First-principles data

Within r2SCAN + T-matrix and Boltzmann transport, Rh substituting for Mg (RhMg) in B1 MgO (charge +1, no free-carrier scattering, 1e20 defects/cm³) (remark: this method missed its lab check on dopants that give free carriers) is found to have a mode-averaged phonon scattering rate at 2 THz due solely to defect-induced mass disorder of 1.4 ns⁻¹, a mode-averaged phonon scattering rate at 3 THz due solely to defect-induced mass disorder of 15 ns⁻¹, a mode-averaged phonon scattering rate at 4 THz due solely to defect-induced mass disorder of 190 ns⁻¹, a mode-averaged phonon scattering rate at 6 THz due solely to defect-induced mass disorder of 87 ns⁻¹, a mode-averaged phonon scattering rate at 8 THz due solely to defect-induced mass disorder of 30 ns⁻¹ and a mode-averaged phonon scattering rate at 12 THz due solely to defect-induced mass disorder of 21 ns⁻¹.

the gas-phase dissociation WF5(NEt2) → WF4(NEt2) + F was studied in r2SCAN-D4//ωB97X-D3(BJ) (remark: not checked against measurements), where its bond cleavage energy at 0 K equals 4.83 eV.

the gas-phase dissociative ionization e⁻ + AlMe(OH2) → AlMe + H2O⁺ + 2 e⁻ was studied in CCSD(T)//ωB97X-D3(BJ) (remark: not checked against measurements), where its reaction threshold energy from thermochemistry at 0 K equals 12.82 eV.

Within BEEF-vdW + harmonic transition-state theory on rescaled rev-vdW-DF2 geometries and vibrations, hydrogen diffusion toward the stepped Mo(321) surface from below (1.8 H atoms/nm², from its most stable site up to 2.15 Å deep to that on the surface, no tunneling) is found to have a decimal logarithm of the rate constant k in reciprocal seconds at 200 °C of 12.4, a decimal logarithm of the rate constant k in reciprocal seconds at 300 °C of 12.5 and a decimal logarithm of the rate constant k in reciprocal seconds at 400 °C of 12.7.